Simulation summary

compound	space group	case	method	remark	result
InAgPCl	#156	+4.5% (10-10) biaxial strain	PBE	-	cell parameter along the c axis 7.410 Å; volumetric mass density 4.122 g/cm3; mean nearest-neighbor separation 2.443 Å; smallest first-neighbour distance of chlorine 2.474 Å; distance from Cl to its farthest first-shell neighbor 3.384 Å
LuY2LaO6	#8	-	PBEsol	-	calculated lowest direct band-gap energy E_dir 3.514 eV
CaPbF4	#166	-	PET-MAD-S 1.6+D3(BJ) (machine-learned potential)	without LO-TO splitting	maximum zone-center phonon frequency (no LO-TO splitting) 328 cm-1
ordered In0.125Ga0.875Se	#156	-	MACE-MPA-0+D3(BJ) (machine-learned potential)	-	enthalpy of formation -0.58 eV/atom